Simulation summary

Q: What does a collision-limit estimate on ωB97M(2)//PBE0-D3(BJ) give for the gas-phase reaction Zr(NMe2)4(NHMe2) → Zr(NMe2)4 + HNMe2 (remark: not checked against measurements)?
A: The log10(k∞,max/s⁻¹) at 200 °C is 12.9.

Q: What does a collision-limit estimate on ωB97M(2)//PBE0-D3(BJ) give for the gas-phase reaction W(CO)5(PEt3) → W(CO)5 + PEt3 (remark: not checked against measurements)?
A: The log10(k∞,max/s⁻¹) at 200 °C is -7.1, the log10(k∞,max/s⁻¹) at 300 °C is -2.4 and the log10(k∞,max/s⁻¹) at 400 °C is 0.9.

Q: What does a collision-limit estimate on r2SCAN-D4//PBE0-D3(BJ) give for the gas-phase reaction GaH2(SiMe3) → GaH2 + SiMe3 (remark: not checked against measurements)?
A: The log10(k∞,max/s⁻¹) at 200 °C is -12.0, the log10(k∞,max/s⁻¹) at 300 °C is -6.9 and the log10(k∞,max/s⁻¹) at 400 °C is -3.3.

Task: estimate the a collision-limit estimate on ωB97M(2)//PBE0-D3(BJ) result for the gas-phase reaction SePh2 → SePh + Ph (remark: not checked against measurements).
Answer: log10(k∞,max/s⁻¹) at 200 °C -15.6, log10(k∞,max/s⁻¹) at 300 °C -9.5 and log10(k∞,max/s⁻¹) at 400 °C -5.2

Q: What does a collision-limit estimate on r2SCAN-D4//PBE0-D3(BJ) give for the gas-phase reaction [Sc(iBu)3]2 → 2 Sc(iBu)3 (remark: not checked against measurements)?
A: The log10(k∞,max/s⁻¹) at 200 °C is 1.9, the log10(k∞,max/s⁻¹) at 300 °C is 5.3 and the log10(k∞,max/s⁻¹) at 400 °C is 7.7.

Q: What does a collision-limit estimate on PBE0-D3(BJ) give for the gas-phase reaction SnCl3(OSiMe3) → SnCl3 + OSiMe3 (remark: not checked against measurements)?
A: The log10(k∞,max/s⁻¹) at 200 °C is -20.2, the log10(k∞,max/s⁻¹) at 300 °C is -13.2 and the log10(k∞,max/s⁻¹) at 400 °C is -8.3.

Q: What does a collision-limit estimate on r2SCAN-D4//PBE0-D3(BJ) give for the gas-phase reaction InMeF2 → InMeF + F (remark: not checked against measurements)?
A: The log10(k∞,max/s⁻¹) at 200 °C is -32.7, the log10(k∞,max/s⁻¹) at 300 °C is -23.9 and the log10(k∞,max/s⁻¹) at 400 °C is -17.7.

Task: estimate the a collision-limit estimate on ωB97M(2)//PBE0-D3(BJ) result for the gas-phase reaction LaCl3(NMe3) → LaCl3 + NMe3 (remark: not checked against measurements).
Answer: log10(k∞,max/s⁻¹) at 200 °C 2.7, log10(k∞,max/s⁻¹) at 300 °C 5.5 and log10(k∞,max/s⁻¹) at 400 °C 7.5

Task: estimate the a collision-limit estimate on CCSD(T)//PBE0-D3(BJ) result for the gas-phase reaction Si(nPr)F3 → SiF3 + nPr (remark: not checked against measurements).
Answer: log10(k∞,max/s⁻¹) at 200 °C -25.5, log10(k∞,max/s⁻¹) at 300 °C -17.6 and log10(k∞,max/s⁻¹) at 400 °C -12.0

Task: estimate the a collision-limit estimate on r2SCAN-D4//PBE0-D3(BJ) result for the gas-phase reaction [La(NMe2)3]2 → 2 La(NMe2)3 (remark: not checked against measurements).
Answer: log10(k∞,max/s⁻¹) at 200 °C -1.9, log10(k∞,max/s⁻¹) at 300 °C 1.9 and log10(k∞,max/s⁻¹) at 400 °C 4.5

Task: estimate the a collision-limit estimate on ωB97M-V//PBE0-D3(BJ) result for the gas-phase reaction [AlMe2(OEt)]2 → 2 AlMe2(OEt) (remark: not checked against measurements).
Answer: log10(k∞,max/s⁻¹) at 200 °C -6.1, log10(k∞,max/s⁻¹) at 300 °C -1.4 and log10(k∞,max/s⁻¹) at 400 °C 1.9

Q: What does a collision-limit estimate on ωB97M-V//PBE0-D3(BJ) give for the gas-phase reaction Ga(acac)3 → Ga(acac)2 + acac (acac: acetylacetonato) (remark: not checked against measurements; the program warned about an electronic state)?
A: The log10(k∞,max/s⁻¹) at 200 °C is -26.8, the log10(k∞,max/s⁻¹) at 300 °C is -18.4 and the log10(k∞,max/s⁻¹) at 400 °C is -12.5.

Q: What does a collision-limit estimate on CCSD(T)//PBE0-D3(BJ) give for the gas-phase reaction ZrCl(OiPr)3 → ZrCl(OiPr)2 + OiPr (remark: not checked against measurements)?
A: The log10(k∞,max/s⁻¹) at 200 °C is -34.4, the log10(k∞,max/s⁻¹) at 300 °C is -24.8 and the log10(k∞,max/s⁻¹) at 400 °C is -18.1.

Q: What does a collision-limit estimate on ωB97M(2)//PBE0-D3(BJ) give for the gas-phase reaction In(NHtBu)3 → In(NHtBu)2 + NHtBu (remark: not checked against measurements)?
A: The log10(k∞,max/s⁻¹) at 200 °C is -10.8, the log10(k∞,max/s⁻¹) at 300 °C is -5.3 and the log10(k∞,max/s⁻¹) at 400 °C is -1.5.

Q: What does a collision-limit estimate on ωB97M(2)//PBE0-D3(BJ) give for the gas-phase reaction B(nPr)Cl2 → BCl2 + nPr (remark: not checked against measurements)?
A: The log10(k∞,max/s⁻¹) at 200 °C is -28.5, the log10(k∞,max/s⁻¹) at 300 °C is -20.1 and the log10(k∞,max/s⁻¹) at 400 °C is -14.1.

Q: What does a collision-limit estimate on PBE0-D3(BJ) give for the gas-phase reaction [GaMe2(NEt2)]2 → 2 GaMe2(NEt2) (remark: not checked against measurements)?
A: The log10(k∞,max/s⁻¹) at 200 °C is 1.9, the log10(k∞,max/s⁻¹) at 300 °C is 5.1 and the log10(k∞,max/s⁻¹) at 400 °C is 7.3.